formula; space group; case; method; remark; result; experiment
Pb3SSnTe3; P3m1, No. 156; -; TM; doubtful: the cell isn't fully relaxed; hole mass (harmonic mean over directions) 0.180 m_e; -
Mn3Sn; Fm-3m, No. 225; uniaxially strained by -4.5% along [001]; DFT (PBEsol); "not the ground state; doubtful"; theoretical band gap 0.0 eV; unstrained Mn3Sn (P63/mmc): band gap 0 eV (a metal, no gap)
orthorhombic barium metasilicate; -; -1.2% (100) biaxial strain; CHGNet 0.3.0 (machine-learned potential); -; "energy relative to the unstrained cell 1.498 meV/atom; mean in-plane stress, positive in tension -1.219 GPa"; -
ClPTa; Cm, No. 8; -1% (001) biaxial strain; r2SCAN meta-GGA; -; density of states within about 0.2 eV of the Fermi level 0.292 states/eV per atom; -
Fe6InTa; P4/mmm, No. 123; -; PET-OMat-S (machine-learned potential); -; volume 13 Å³ per atom; -
AtHg; Fm-3m, No. 225; -; DFT (PBEsol); -; volume 34 Å³ per atom; -
Ge2O3Zn; P21/m, No. 11; -; r²SCAN+rVV10; -; hole mass (harmonic mean over directions) 0.945 m_e; -
Hf2PtS6; P-3m1, No. 164; -; vdW-DF3-opt1; -; formation energy -1.3 eV per atom; -
Ta; Im-3m; -; LDA+SOC; -; "density of states within about 0.2 eV of the Fermi level 1.349 states/eV per atom; mean Fermi velocity 6.003 10⁵ m/s"; -
carbon dioxide; P42/mnm, No. 136; -; TPSS; doubtful; hole mass (harmonic mean over directions) 3.153 m_e; -
Mn2Se6Ti; P-3m1, No. 164; -; mBEEF; -; "density of states within about 0.2 eV of the Fermi level 0.266 states/eV per atom; spin polarisation near the Fermi level 61.18 %; largest spin moment on one atom 3.358 μB"; -
BLaPt3; P4mm, No. 99; -; SCAN; -; density of states within about 0.2 eV of the Fermi level 0.127 states/eV per atom; -
Al2Ca3O9Ti; P-3m1, No. 164; -; GAM; -; density of states within about 0.4 eV of the Fermi level 0.493 states/eV per atom; -
Ti2WMoCo8; P3m1; at 6 GPa; PBEsol+DMFT; -; "largest lasting moment of a d shell in the paramagnet 0.302 μB; largest instantaneous moment of a d shell 1.775 μB; mass enhancement of the quasiparticles 1.404"; -
CGe4Si; P3m1, No. 156; -3% equibiaxial strain in (0001), other strain components zero; GFN1-xTB (tight binding); -; "density of states within about 0.2 eV of the Fermi level 0.145 states/eV per atom; energy relative to the unstrained cell 20.31 meV/atom; mean in-plane stress, positive in tension -6.198 GPa"; -
CaMgRb2Sb2; P-4m2, No. 115; uniaxially strained by +1% along [001]; r2SCAN meta-GGA; doubtful; hole mass (harmonic mean over directions) 0.880 m_e; -
Nb2Co4Si3; P-3m1; -; BEEF-vdW; doubtful: it includes the strain energy of another functional's geometry; formation energy -0.2 eV per atom; -
Ge2Si4Ti3; C2, No. 5; -; PET-OMAD-S (machine-learned potential); -; formation energy -0.6 eV per atom; -
Co2Fe2Si; R-3m, No. 166; -; DFT (PBEsol); -; theoretical band gap 0.0 eV; -
InGaCrAlO6; R3; spins up-up-down; DFT (PBEsol); -; "largest spin moment on one atom 2.323 μB; energy relative to the parallel start -2.746 meV per Cr atom"; -
Hf8Pd4As3P; Cm; -; PET-OMat-S (machine-learned potential); -; volume 19 Å³ per atom; -
Ba3CaSe2Te2; Imm2, No. 44; -; r2SCAN meta-GGA; -; electron effective mass 0.41 electron masses; -
CrPd6Rh; P4/mmm, No. 123; -3% (110) biaxial strain; DFT (PBEsol); doubtful; volume 14 Å³ per atom; -
CoCu4Nb; F-43m, No. 216; +1.5% (001) biaxial strain; BEEF-vdW; doubtful: the average over energy may be far from the value at the Fermi level itself, and can even change the other way; density of states within about 0.2 eV of the Fermi level 0.400 states/eV per atom; -